According to DFT-r2SCAN, monoclinic Ta<sub>5</sub>VC<sub>6</sub> (space group No. 12) has a volume per atom of 10.9 Å3/atom.